We ran PET-OMat-S (machine-learned potential) on CoRh (P-3m1) (remark: without LO-TO splitting) and found that its highest phonon wavenumber at q = 0 (without LO–TO splitting) is 279 cm^-1.